Simulation summary

| crystal | case | functional | remark | shift of the vacuum level from the unmodified surface (against the potential deep in the slab) [eV] |
|---|---|---|---|---|
| amorphous HfO2 with 6.7 OH per nm², after adsorbing 6.7 HCl per nm² | 1.20 nm² cell | HSE06//r2SCAN+rVV10 | a rebuilt layer, which a real surface needn't reach; one patch of a glass that a learned potential made | 1.59 |
| monolayer Cl-terminated Si(111) (one Cl per top Si atom) after uptake of a further 6.9 Cl atoms per nm² | A = 1.15 nm² per surface cell | HSE06//r2SCAN+rVV10 | a rebuilt layer, which a real surface needn't reach; r2SCAN+rVV10 missed its lab check on level shifts | 0.30 |